[r2SCAN] nitrogen substituting for oxygen in amorphous InGaZnO4, charge q = 0, N bound to two Ga atoms at 1.90 and 1.93 Å and one In atom at 2.27 Å (remark: a learned potential made the glass): net Bader charge of that nitrogen atom = -1.13 e
[r2SCAN] substitutional nitrogen impurity (N_O) in amorphous In-Ga-Zn-O of composition In:Ga:Zn = 2:1:1, charge 0, with N bonded to Zn at 2.00 Å, Zn at 2.04 Å, In at 2.16 Å, In at 2.19 Å (remark: a learned potential made the glass): net Bader charge of that nitrogen atom = -1.22 e
[r2SCAN] amorphous indium gallium oxide (3:1 In:Ga) with one O replaced by N, charge q = 0, N bound to two Ga atoms at 1.89 and 1.91 Å and one In atom at 2.19 Å (remark: a learned potential made the glass): net Bader charge of that nitrogen atom = -1.19 e
[r2SCAN] N on O's site in amorphous In-Ga oxide (In:Ga = 1:5), charge 0, with N bonded to Ga at 1.89 Å, Ga at 1.93 Å, Ga at 1.99 Å (remark: a learned potential made the glass): net Bader charge of that nitrogen atom = -1.17 e
[r2SCAN] substitutional nitrogen impurity (N_O) in amorphous In-Ga-Zn-O of composition In:Ga:Zn = 10:1:1, charge 0, with N bonded to In at 2.13 Å, Zn at 2.17 Å, In at 2.21 Å, In at 2.32 Å (remark: a learned potential made the glass): net Bader charge of that nitrogen atom = -1.19 e
[r2SCAN] N on O's site in amorphous In-Ga-Zn oxide (In:Ga:Zn = 3:1:1), charge 0, with N bonded to In at 2.07 Å, In at 2.10 Å, In at 2.14 Å (remark: a learned potential made the glass): net Bader charge of that nitrogen atom = -1.11 e
[r2SCAN] amorphous indium zinc oxide (2:1 In:Zn) with one O replaced by N, charge 0, with N bonded to In at 2.12 Å, In at 2.15 Å, In at 2.24 Å, In at 2.24 Å (remark: a learned potential made the glass): net Bader charge of that nitrogen atom = -1.24 e
[r2SCAN] substitutional nitrogen impurity (N_O) in amorphous In-Ga-Zn-O of composition In:Ga:Zn = 1:2:1, charge 0, with N bonded to Ga at 1.90 Å, Zn at 1.92 Å, In at 2.15 Å (remark: a learned potential made the glass): net Bader charge of that nitrogen atom = -1.12 e